Calculated properties

InGaAl4N3P3 (Cm) / PBE0 (remark: doubtful: it includes the strain energy of another functional's geometry) / mixing energy relative to Ga2Al4N3P3 and In2Al4N3P3 in the Cm structure: -2.443 meV atom⁻¹